Simulation summary

Calculations on Co2Ni3Ag (space group P4/mmm) (-1.5% biaxial strain in the (001) plane) with MGGAC yield a magnetic moment per atom of 0.97 μB per atom.
Calculations on Y4Rh4Pb3Si (space group I4mm) with PET-OMat-S (machine-learned potential) yield a transverse sound velocity vt of the polycrystalline aggregate of 2.094 km s⁻¹ and a Debye characteristic temperature from elastic data of 246.2 K.
Calculations on ScInSnAl (space group Pmmm) with HSE06 yield a volume of 21.4 A^3/atom.
With r2SCAN, we obtain for AlSiCN (space group P3m1) (+2.4% biaxial strain in the (0001) plane, other dimensions held) (remark: without LO-TO splitting) a highest optical phonon frequency at Γ of 764 cm-1.